First-principles data

[r2SCAN] Fe₃Ni (P6₃/mmc), (213̄0) face: surface formation energy = 2.23 J/m²
[r2SCAN] Fe4AlGe (P3m1), (01-12) surface: surface formation energy = 1.59 J/m²
[r2SCAN] orthorhombic ZnGeN2 (Pna21), (210) surface: surface formation energy = 1.93 J/m²
[r2SCAN+rVV10] Nb₈Mo (Fmmm), (001) face: surface formation energy = 2.53 J/m²
[r2SCAN] Fe₇Co₂ (P3̄m1), (123̄3) face: surface formation energy = 2.78 J/m²
[r2SCAN] garnet-type Na₃Ga₃Te₂O₁₂, (110) face: surface formation energy = 1.48 J/m²
[r2SCAN] La₄O₄S₃ (Amm2), (101) face: surface formation energy = 0.75 J/m²
[PBEsol] KTbTe₄ (P4/nbm), (110) face: surface formation energy = 0.38 J/m²